- α-cristobalite SiO2(101) with 4.9 single silanols per nm², etch step (*CH2)2(*O)SiF + CH3F(g) → (*CH2)2SiF2 + *OCH3 (CH3F breaking the Si-O back bond; CH2 in place of two of the site's O neighbours), 1.63 nm² cell: r²SCAN+rVV10 E$_{HOMO}$ (slab, before reaction, vs. vacuum) -7.67 eV, E$_{LUMO}$ (slab, before reaction, vs. vacuum) -1.38 eV, E$_{HOMO}$ − E$_{vac}$ of the slab (after the step, any gaseous product desorbed) -7.48 eV, bottom of the slab's unoccupied states relative to vacuum at the end of the step, with any evolved gas removed -1.38 eV